First-principles data

| Compound | Symmetry | Case | measured | Functional | Result |
|---|---|---|---|---|---|
| TaW2MoN4 | P3m1 | - | - | DFT (PBE) | a 2.869 Å; unit-cell edge length c 11.63 Å; mass per unit volume 14.03 g/cm^3; average nearest-neighbor distance ⟨dNN⟩ 2.176 Å; smallest interatomic separation 2.152 Å |
| greenockite (cadmium monosulfide) | - | Li(Cd) center, 1 out of 18 | - | DFT (PBEsol) | a 4.100 Å; unit-cell edge length c 6.689 Å; average nearest-neighbor distance at the 4-coordinate dopant site 2.411 Å; change in average atomic volume -1.310 % |
| RuIrZnSn | P4mm | - | - | DFT (PBEsol) | a 3.126 Å; unit-cell edge length c 6.085 Å; mass per unit volume 13.33 g/cm^3; average nearest-neighbor distance ⟨dNN⟩ 2.657 Å; smallest interatomic separation 2.644 Å |
| matlockite-type BaFCl | P4/nmm | - | a = 4.38, c = 7.23 Å (E01 type, X-ray diffraction), density 4.51 g/cm³ (tetragonal, 291 K) | DFT (PBE) | a 4.443 Å; unit-cell edge length c 7.346 Å; mass per unit volume 4.391 g/cm^3; average nearest-neighbor distance ⟨dNN⟩ 2.871 Å; F–neighbour distance averaged over the 4 closest atoms 2.683 Å |
| YScN2 | P3m1 | Hf(Y) center (site 1 of 3), 1 out of 9 | - | DFT-LDA | a 3.265 Å; unit-cell edge length c 15.95 Å; average nearest-neighbor distance at the 6-coordinate dopant site 2.225 Å; change in average atomic volume -1.272 % |
| BiSbSe2Te | - | sheet | - | DFT-LDA | a 4.103 Å; b 7.121 Å; thickness t measured between outermost atomic centres 7.198 Å |
| NbMoN2 | P3m1 | Ta(Nb) center (site 2 of 2), 1 out of 8 | - | DFT (PBE) | a 2.901 Å; unit-cell edge length c 11.52 Å; average nearest-neighbor distance at the 6-coordinate dopant site 2.250 Å; change in average atomic volume 0.040 % |
| MgZn2O3 | P3m1 | Y substituting for Mg, under +0.75% of biaxial strain in the (0001) plane ({111} on the underlying cubic axes), 1 in 4 | - | DFT (PBE) | a 3.295 Å; unit-cell edge length c 8.131 Å; average nearest-neighbor distance at the 4-coordinate dopant site 2.132 Å; change in average atomic volume 2.505 % |
| Zn2HfSnO6 | R3 | Au(Zn) center (site 2 of 2), 25% Au substitution | - | DFT (PBEsol) | a 5.351 Å; unit-cell edge length c 14.36 Å; average nearest-neighbor distance at the 3-coordinate dopant site 2.134 Å; change in average atomic volume 3.201 % |
| 4H-niobium(IV) selenide | P-6m2 | I(Se) center (site 2 of 4), 1 out of 24 | - | PBE+D3(BJ) | a 3.432 Å; unit-cell edge length c 24.74 Å; average nearest-neighbor distance at the 3-coordinate dopant site 2.806 Å; change in average atomic volume 1.408 % |
| VTaC2 | R-3m | W(V) center, 25% W substitution | - | DFT (PBEsol) | a 3.067 Å; unit-cell edge length c 14.85 Å; average nearest-neighbor distance at the 6-coordinate dopant site 2.151 Å; change in average atomic volume 1.910 % |
| GeBi4Te7 | P-3m1 | As(Te) center (site 2 of 4), 14.3% As substitution | - | rev-vdW-DF2 | a 4.313 Å; unit-cell edge length c 23.49 Å; average nearest-neighbor distance at the 6-coordinate dopant site 3.026 Å; change in average atomic volume -5.444 % |
| ferroelectric LiTaO3 | R3c | Zr substituting for Ta, 1 in 8 | - | DFT (PBEsol) | a 5.159 Å; unit-cell edge length c 13.87 Å; average nearest-neighbor distance at the 6-coordinate dopant site 2.078 Å; change in average atomic volume 1.209 % |
| alpha-ThSi2-type lanthanum disilicide | I4_1/amd | Ga(Si) center, 1 out of 20 | - | r2SCAN meta-GGA | a 4.376 Å; unit-cell edge length c 13.74 Å; average nearest-neighbor distance at the 3-coordinate dopant site 2.429 Å; change in average atomic volume 0.340 % |
| Hf2ZrTiO8 | I-42m | - | - | DFT (PBE) | a 5.045 Å; unit-cell edge length c 10.51 Å |
| RuO2 (ruthenia) | P4_2/mnm | Cl(O) center, 6.25% Cl substitution | - | DFT (PBEsol) | a 4.535 Å; unit-cell edge length c 3.118 Å; average nearest-neighbor distance at the 3-coordinate dopant site 2.201 Å; change in average atomic volume 3.851 % |